[DFT-PBEsol] Sc2MnAuC (space group P4/mmm, no. 123), at 4 gigapascals (remark: not the ground state): magnetic moment = 0.0 μB/atom
[CHGNet 0.3.0 (machine-learned potential)] NaAgAl2S4 (space group I-4, no. 82), +2% (001) biaxial strain, out-of-plane dimension fixed: energy relative to the unstrained cell = 5.916 meV/atom, mean in-plane stress, positive in tension = 1.930 GPa
[LAK] Ti2NbRhAl4 (space group Pmmm, no. 47): density of states within about 0.2 eV of the Fermi level = 0.632 states/eV per atom
[SevenNet-0 (machine-learned potential)] VCo2Al (space group Fm-3m, no. 225): formation energy = -0.4 eV/atom
[DFT-PBEsol] Ti3In (space group I4/mmm), +2% uniaxial strain along [001]: lowest optical phonon at the zone centre (negative if imaginary) = 129.3 cm⁻¹
[PBE0] NaTlFe2O4 (space group C2, no. 5): computed smallest direct gap = 4.041 eV, largest spin moment on one atom = 3.872 μB
[PBEsol+SOC] NdInOSe2 (space group P4/nmm, no. 129): density of states within about 0.2 eV of the Fermi level = 1.213 states/eV per atom, largest spin moment on one atom = 2.754 μB, largest orbital moment on one atom, in size = 2.171 μB
[DFT-PBEsol] TaVSn (space group Imma, no. 74): volume = 17 Å³/atom
[DFT (r2SCAN)] MoP2 (space group C2/m, no. 12): volume = 15 Å³/atom
[HSE06+D3] BiSbTe2Br2 (space group Pm, no. 6): lowest optical phonon at the zone centre (negative if imaginary) = 46.79 cm⁻¹
[RS-DDH] AuAl2S3I (space group Cm, no. 8): computed band gap = 2.6 eV
[DFT-PBEsol] ordered Ta0.5Nb0.5W (space group Pm, no. 6): density of states within about 0.2 eV of the Fermi level = 0.689 states/eV per atom, mean Fermi velocity = 5.973 10⁵ m/s, shear modulus (Hill average) = 87.17 GPa, Young's modulus (Hill average) = 234.9 GPa, Drude plasma energy (mean over directions) = 7.618 eV, resistivity times mean free path, ρλ (mean over directions) = 6.973 10⁻¹⁶ Ω m²
[PET-OMat-S (machine-learned potential)] Y2CuIn (space group Fm-3m, no. 225): longitudinal speed of sound in a polycrystal = 4.002 km/s, transverse speed of sound in a polycrystal = 2.087 km/s, elastic Debye temperature = 240.2 K
[DFT (r2SCAN)] ZrAgAl2 (space group P4/mmm): density of states within about 0.2 eV of the Fermi level = 0.358 states/eV per atom, mean Fermi velocity = 6.202 10⁵ m/s, Drude plasma energy (mean over directions) = 4.816 eV, Drude plasma energy (in the basal plane) = 4.389 eV, Drude plasma energy (along c) = 5.574 eV, resistivity times mean free path, ρλ (mean over directions) = 15.38 10⁻¹⁶ Ω m²
[r2SCAN+D4] Ag5Cu3 (space group P4/mmm, no. 123), uniaxial [110] strain of -1.5%: volume = 15 Å³/atom
[SevenNet-l3i5 (machine-learned potential)] CuAgBi2O4 (space group C2/m, no. 12): formation energy = -0.8 eV/atom
[GLLB-SC] CdZn2S3 (space group P3m1, no. 156), +0.8% isotropic strain within the (11-20) plane: computed smallest direct gap = 2.748 eV
[PET-OMat-S (machine-learned potential)] HfZr2Co6Sn3 (space group Immm, no. 71): lowest optical phonon at the zone centre (negative if imaginary) = 105.0 cm⁻¹
[PET-OMAD-S (machine-learned potential)] CuGaTeSe (space group Cc, no. 9): volume = 24 Å³/atom
[DFT-PBEsol] WPt2Ni (space group I4/mmm): bulk modulus = 307 GPa
[hybrid DFT (HSE06)] CaInN (space group P4/nmm, no. 129) (remark: without LO-TO splitting): highest zone-center phonon = 659 cm-1
[HISS+SOC] BaY2O4 (space group Fd-3m): computed band gap = 5.6 eV
[PET-OMat-S (machine-learned potential)] LiMoOsAl (space group F-43m): bulk modulus = 182 GPa
[HLE17] SbGaO3 (space group Pcca, no. 54): computed band gap = 2.5 eV
[r2SCAN-L] LaZnSi (space group P-6m2, no. 187), +2% isotropic strain within the (0001) plane: density of states within about 0.2 eV of the Fermi level = 0.690 states/eV per atom, mean Fermi velocity = 3.274 10⁵ m/s, energy relative to the unstrained cell = 8.766 meV/atom, mean in-plane stress, positive in tension = 3.529 GPa
[DFT (r2SCAN)] Cu2Al (space group P4/nmm, no. 129): volume = 13 Å³/atom
[HISS] Cd3Zn2STe4 (space group Cm, no. 8): computed band gap = 2.0 eV
[hybrid DFT (HSE06)] Y2AlSi2 (space group Immm, no. 71), +0.5% isotropic strain within the (001) plane: density of states within about 0.2 eV of the Fermi level = 0.386 states/eV per atom, energy relative to the unstrained cell = 0.585 meV/atom, mean in-plane stress, positive in tension = 0.851 GPa
[DFT (LDA)] TlPF6 (space group R-3, no. 148) (remark: doubtful: it includes the strain energy of another functional's geometry): formation energy = -2.7 eV/atom
[SG4] ordered YCl1.5I1.5 (space group P-6, no. 174): hole mass (harmonic mean over directions) = 0.572 m_e
[SevenNet-0 (machine-learned potential)] PdCuZn2 (space group Fm-3m, no. 225): lowest optical phonon at the zone centre (negative if imaginary) = 97.54 cm⁻¹
[DFT-PBEsol] SrIr2In2 (space group I4/mmm, no. 139): elastic constant C33 = 176.4 GPa, elastic constant C44 = 33.81 GPa, Drude plasma energy (mean over directions) = 4.323 eV, Drude plasma energy (in the basal plane) = 4.046 eV, Drude plasma energy (along c) = 4.828 eV, resistivity times mean free path, ρλ (mean over directions) = 17.04 10⁻¹⁶ Ω m²